First-principles data

- Pt₈Ge (100) (space group #139), 16.5 Å thick film: SCAN+rVV10 work function 5.27 eV
- Sr3PtPd8 (space group C2/m), neutral Pt-on-Pd antisite (6-fold site), 36-atom cell, from the pure elements: r²SCAN defect formation energy -0.10 eV
- Au6Ag5Ge (space group Immm): PET-OMat-S (machine-learned potential) shear modulus (Hill average) 14.03 GPa, Young's modulus (Hill average) 40.26 GPa, Poisson's ratio (Hill average) 0.435, longitudinal speed of sound in a polycrystal 2.966 km/s, transverse speed of sound in a polycrystal 1.006 km/s, elastic Debye temperature 130.2 K
- Hf₂MoSi₂ (space group #127): GGA-PBEsol energy of formation -0.83 eV per atom